{"compound": "rhombohedral Pb2ZrTiO6", "space_group": "R3m", "system": "Sc_{Ti}", "method": "r²SCAN", "remark": "this charge state isn't settled", "d_min(Sc–O), q = +3 [Å]": 2.00, "Sc off-site displacement, q = +3 [Å]": 0.20, "d_min(Sc–O), q = -1 [Å]": 2.05, "Sc off-site displacement, q = -1 [Å]": 0.04}
{"compound": "tetragonal PbTiO3", "space_group": "P4mm", "system": "Sc_{Ti}", "method": "HSE06", "remark": "this charge state isn't settled", "d_min(Sc–O), q = +1 [Å]": 2.00, "Sc off-site displacement, q = +1 [Å]": 0.15, "d_min(Sc–O), q = -1 [Å]": 1.93, "Sc off-site displacement, q = -1 [Å]": 0.06}
{"compound": "rhombohedral YOF", "space_group": "R-3m", "system": "Sc on Y's site", "method": "r²SCAN", "remark": "this charge state isn't settled", "d_min(Sc–O), q = +3 [Å]": 2.06, "Sc off-site displacement, q = +3 [Å]": 0.50, "d_min(Sc–O), q = +2 [Å]": 2.05, "Sc off-site displacement, q = +2 [Å]": 0.40, "d_min(Sc–O), q = +1 [Å]": 2.08, "Sc off-site displacement, q = +1 [Å]": 0.17}
{"compound": "MgAl2O4 spinel", "space_group": "Fd-3m", "system": "Sc_{Al}", "method": "r²SCAN", "remark": "this charge state isn't settled", "d_min(Sc–O), q = +1 [Å]": 1.99, "Sc off-site displacement, q = +1 [Å]": 0.09}